{"compound": "RbF", "space_group": "No. 225", "system": "+2% uniaxial strain along [110]", "method": "PET-MAD-S 1.6 (machine-learned potential)", "E_strain [meV atom⁻¹]": 0.577, "σ (uniaxial, tension positive) [GPa]": 0.462}
{"compound": "HfTaFe₄", "space_group": "No. 186", "method": "GGA-PBE", "a-axis length [angstrom]": 4.887, "c-axis lattice parameter [angstrom]": 7.958, "crystallographic density Dx [g cm⁻³]": 11.76, "mean nearest-neighbor separation [angstrom]": 2.568}